Computed values

trigonal LaAuZnSb2 (space group P3m1)
functional: HSE06
calculated direct gap Eg,dir: 0.198 eV
GH: 30.28 GPa
E_VRH: 77.25 GPa
c11: 121.1 GPa
c12: 40.36 GPa
c13: 32.97 GPa

monoclinic TiSe2Br2 (space group C2/m), at the lattice parameters of ZrSe2Br2
functional: HSE03+SOC
calculated direct gap Eg,dir: 1.555 eV

CdHg4Zn3Se8 (space group P3m1), on the lattice of CdHg4Zn3S8
functional: HSE12s
calculated direct gap Eg,dir: 0.720 eV

monoclinic TlMgInI2Br4 (space group C2), at the lattice parameters of TlCdInI2Br4
functional: TM
calculated direct gap Eg,dir: 2.437 eV